Task: estimate the r²SCAN result for Na2RbB3O6 (C2/c).
Answer: electronic contribution to the dielectric constant 2.32, wavenumber of the softest optical phonon 42 cm-1, max. Gamma-point phonon frequency (incl. LO/TO splitting) 1560 cm-1 and polar coupling factor 1/ε(∞) − 1/ε(0) 0.311